DFT results

monoclinic ordered Cs1.5Na0.5AgAs in Pm, No. 6 | r2SCAN+rVV10 | effective mass of electrons along the crystallographic b axis: 0.30 m0 | me* (14° from [10−1]): 0.51 m0 | me* (14° from [101]): 0.73 m0
Bi2FeF8 in C2/m | r2SCAN+U+rVV10 | electron mass 10° off the c-axis: 0.61 m0 | effective mass of electrons along the crystallographic b axis: 0.70 m0 | CB effective mass me* at 10° from the a* direction: 1.4 m0
CoCr2TiO6 in R3 | r2SCAN+U | me* (∥ ab): 7.2 m0 | effective mass of electrons along the crystallographic c axis: 5.1 m0
trigonal Cs2GdYO4 in P-3m1, No. 164 | DFT (r2SCAN) | me* (∥ ab): 0.42 m0 | effective mass of electrons along the crystallographic c axis: 0.92 m0
C22H22O4 in P-1 | r2SCAN+rVV10 | conduction-band effective mass at 20° to the b direction: 4.5 m0 | me* (30° from [111]): 8.7 m0 | me* (17° from [10−1]): 11 m0
monoclinic Rb5PuO6 in C2/m, No. 12 | DFT (r2SCAN) | me* (8° from [10−1]): 20 m0 | me* (6° from [101]): 30 m0
orthorhombic Mg2OsH4 in Cmcm, No. 63 | DFT (r2SCAN) | electron effective mass along a: 0.62 m0 | effective mass of electrons along the crystallographic b axis: 0.91 m0 | effective mass of electrons along the crystallographic c axis: 1.2 m0
monoclinic KCdGeBr5 in C2/c, No. 15 | r2SCAN+rVV10 | effective mass of electrons at an angle of 2° to the normal of the ab plane: 0.44 m0 | effective mass of electrons along the crystallographic b axis: 0.77 m0 | me* at 2° from a: 0.93 m0
K2SiS3 in C2/m | r2SCAN+rVV10 | effective mass of electrons along the crystallographic b axis: 0.64 m0 | me* (20° from [101]): 0.65 m0 | me* (2° from [10−1]): 2.7 m0
orthorhombic Rb5LaO4 in Pmmn, No. 59 | r2SCAN+rVV10 | electron effective mass along a: 0.48 m0 | effective mass of electrons along the crystallographic b axis: 0.48 m0 | effective mass of electrons along the crystallographic c axis: 0.50 m0
trigonal Np2ONS in P3m1, No. 156 | DFT (r2SCAN) | me* (∥ ab): 9.2 m0 | effective mass of electrons along the crystallographic c axis: 42 m0
monoclinic technetium tetrabromide in P2/c, No. 13 | r2SCAN+rVV10 | effective mass of electrons along the crystallographic c axis: 1.1 m0 | effective mass of electrons along the crystallographic b axis: 13 m0 | effective electron mass along a*: 22 m0
Pr2Ti3O8Cl2 in Pbcn | DFT (r2SCAN) | effective mass of electrons along the crystallographic c axis: 5.0 m0
LaMg2CrN4 in Pmn21 | DFT (r2SCAN) | effective mass of electrons along the crystallographic b axis: 1.2 m0 | effective mass of electrons along the crystallographic c axis: 2.1 m0 | electron effective mass along a: 39 m0
Rb2Sr2TeO6 in C2/m | DFT (r2SCAN) | me* (15° from [101]): 0.46 m0 | effective mass of electrons along the crystallographic b axis: 0.50 m0 | me* (9° from [10−1]): 0.56 m0
monoclinic Ca4CdO5 in C2/m, No. 12 | DFT (r2SCAN) | electron mass 15° off the c-axis: 0.50 m0 | effective mass of electrons in the plane perpendicular to that direction: 0.45 m0